First-principles data

Li4Sr3Si2N6 in C2/m, at 600 K | r2SCAN meta-GGA | κL 1.8 W/(m·K) | lattice thermal conductivity without isotope scattering 1.9 W/(m·K) | phonon thermal conductivity for a grain size of 100 nm 1.7 W/(m·K) | lattice thermal diffusivity (D_lat) 0.60 mm²/s | isochoric heat capacity per unit volume 3.09 MJ/(m³ K) | heat-capacity-weighted mean anharmonic linewidth relative to frequency (%) 5.6
Al3InN4 in Cm | r2SCAN meta-GGA | maximum polar-mode LO frequency ωLO 851 1/cm